Crystal; Space group; System; Functional; Elastic strain energy [meV/atom]; Average in-plane normal stress (+ tensile, − compressive) [GPa]
Na3Cl2Br; I4/mmm; +1% (110) biaxial strain; PBEsol; 0.410; 0.552
wurtzite-derived ZnSiN2; -; +2.4% biaxial strain parallel to (010), zero out-of-plane strain; r2SCAN; 17.95; 11.37